DFT results

formula, system, theory, remark, result
"O3 adsorbed on InP(100)-(2×2), ending in P dimers with one H each", "coverage 0.72 per nm², reacted: split into O (on In and P) and 2 × O (on P), 2 O-O bonds opened", rev-vdW-DF2//r2SCAN+rVV10, not checked against measurements; other products may be lower, reactive adsorption energy from the gas (negative if exothermic) -9.07 eV
clean Cu2O(111), "N atom (in C8H21N2Si; bonded to 2 C and Si) of reacted SiH2(NEt2)2 (split into C8H21N2Si (on Cu and O) and H (on Cu)), at a coverage of 0.81/nm²", r2SCAN on r2SCAN+rVV10 geometries, "another termination may be more stable; the surface is metastable, as it has a lower form; includes a rearrangement of the slab; other products may be lower", "Bader charge of N (ground state) -1.56 e; Bader charge of N (with the core hole, counting its charge) -1.34 e; adsorbate's gain of Bader electrons with the core hole (which overstates the charge transfer) 0.20"